First-principles data

hexagonal La2O3 (space group P-3m1), N on O's site next to Y on La's site, charge 0, spin 1/2, on the O site with 6 La at a mean 2.73 Å, about Cs symmetry / PBEsol on HSE06 geometries / total net spin on lanthanum atoms: 0.05 electrons / total net spin on nitrogen atoms: 0.84 electrons / total net spin on oxygen atoms: 0.12 electrons / total net spin on yttrium atoms: 0.00 electrons